* C14 Laves phase Mg2Ba, (10-10) face, 11.3 Å thin film: GGA-PBEsol computed energy gap 0.00 eV
* La3CoGaS7 (P63): HSE computed largest spacing between adjacent energy levels near the Fermi level 2.059 eV, computed E_gap (HOMO-LUMO) 2.059 eV, maximum site-projected spin moment 2.610 Bohr magnetons
* BiCaLi (Pnma, #62), (010) face, 11.7 Å thin film: GGA-PBEsol valence band maximum below the vacuum level 3.36 eV
* Cu2SiS3 (Cmc21): HSE cell volume per atom 17.9 Å³/atom
* CrPO5, Si-on-P substitution in a sheet, substitution level 1/4: GGA-PBEsol total spin magnetic moment of the cell 3 Bohr magnetons, maximum site-projected spin moment 0.604 Bohr magnetons
* MgPd3P (P21/m), (010) surface, 7.8 Å film: r²SCAN computed energy gap 0.00 eV
* Pd3CuGa2 (P4/mmm), (110) surface, 8.9 Å film: LDA E_vac − EF 5.00 eV
* ordered Zr0.5Ti0.5O2 (Pmma, #51): r2SCAN+rVV10 (remark: doubtful: it includes the strain energy of another functional's geometry) E_form -3.49 eV/atom; vs measured: ZrTiO4 (Pbcn): formation enthalpy = -2024.1 kJ/mol, or -3.4964 eV/atom (298 K)
* Al3Ni3Co (Imm2, #44), (100) face, 6.6 Å thin film: r2SCAN+rVV10 (remark: doubtful) density of states N(E) averaged over approximately EF ± 0.2 eV 0.665 states/eV per atom
* Ru2CaP2 (I4/mmm, #139), neutral C interstitial, 25 atoms per supercell: r²SCAN largest host-atom relaxation distance 0.335 angstrom
* B3 beryllium telluride, Ge-on-Te substitution, substitution level 1/27: r2SCAN+D3(BJ) (remark: doubtful: it includes the strain energy of another functional's geometry) substitutional energy 3.57 eV
* Ca2MgO3 (Immm), (010) surface, 11.6 Å film: r²SCAN surface energy γ 0.76 J/m²
* ZnRh2Hf (P4/mmm, #123), neutral Zn on the Rh site, 32-site supercell, all Δμ = 0 relative to the elemental phases: r²SCAN formation energy 2.87 eV
* Al6GaAs7 (R3, #146), neutral vacancy on the Al sublattice (site 1 of 2), 56 atoms per supercell: r2SCAN+rVV10 total spin magnetic moment of the cell 3 Bohr magnetons, maximum site-projected spin moment 0.329 Bohr magnetons
* Ga2Au3Ba (P6/mmm, #191), neutral vacancy on the Ga sublattice, 36 atoms per supercell: GGA-PBEsol density of states N(E) averaged over approximately EF ± 0.4 eV 0.439 states/eV per atom
* ordered AgInS0.5Te1.5 (C2, #5), Se-on-S substitution, substitution level 1/4: GGA-PBEsol computed E_gap (HOMO-LUMO) 0.087 eV
* Pd5NiC2 (C2, #5): BEEF-vdW (remark: doubtful: it includes the strain energy of another functional's geometry) E_form 0.19 eV/atom
* CrOF3 (P41), neutral O vacancy, 40-atom cell: HLE16 total spin magnetic moment of the cell 9.985 Bohr magnetons, maximum site-projected spin moment 3.126 Bohr magnetons
* ordered In0.875Ga0.125P (Fmm2, #42), neutral P on the In site (site 1 of 3), 32 atoms per supercell: GGA-PBEsol (remark: doubtful) total spin magnetic moment of the cell 0.329 Bohr magnetons, maximum site-projected spin moment 0.047 Bohr magnetons
* Zn4AgLa5, (110) film, thickness t ≈ 8 Å: GGA-PBEsol E_vac − EF 3.18 eV
* Sc2CsF7 (Cmmm, #65), Ti-on-Sc substitution, substitution level 1/8: r²SCAN total spin magnetic moment of the cell 1 Bohr magnetons, maximum site-projected spin moment 0.787 Bohr magnetons
* ordered PbZnSe1.6Te0.4 (P1, #1), As-on-Se substitution (site 8 of 8), substitution level 1/16: r2SCAN+SOC (remark: doubtful: it includes the strain energy of another functional's geometry) substitutional energy 1.78 eV
* Cd6STe5 (C222, #21), neutral vacancy on the Te sublattice (site 1 of 3), 24 atoms per supercell: evGW0@r2SCAN computed largest spacing between adjacent energy levels near the Fermi level 1.808 eV, computed E_gap (HOMO-LUMO) 1.808 eV
* americium(II) iodide (AmI2) (P21/c, #14), (001) face, 15.2 Å thin film: r²SCAN CBM depth below vacuum 2.61 eV
* MgZn5O6 (C2/m), neutral Mg-on-Zn antisite (site 3 of 3), 36-atom cell, from the pure elements: rev-vdW-DF2 (remark: doubtful: it includes the strain energy of another functional's geometry) formation energy -3.06 eV
* Sc3GeS2, (001) film, ~11 Å slab cut parallel to {110} of the cubic parent structure, with Y occupying the outermost Sc sites: HSE12s computed energy gap 0.00 eV
* Al2Pt3Ni3 (Fmmm, #69): HSE (remark: doubtful: the cell isn't fully relaxed) net magnetization 0.26 μB per atom
* MgIrRhAl (F-43m), (110) surface, 8.5 Å film: HSE12s (remark: doubtful: it includes the strain energy of another functional's geometry) surface energy γ 2.23 J/m²
* ZrGe3, (001) film, ≈10 Å thick, Zr → Hf substitution at the outermost Zr sites: HSE computed energy gap 0.00 eV
* CuIrCa2N (P4/mmm, #123), Sb-on-Ir substitution, substitution level 1/6: r2SCAN-L density of states N(E) averaged over approximately EF ± 0.4 eV 0.333 states/eV per atom
* baryte (barium sulfate), (001) face, 3.6 Å thin film: r²SCAN CBM depth below vacuum 1.50 eV
* AlCuPtRh (F-43m, #216), Ag-on-Cu substitution, substitution level 1/8: rev-vdW-DF2 density of states N(E) averaged over approximately EF ± 0.4 eV 0.422 states/eV per atom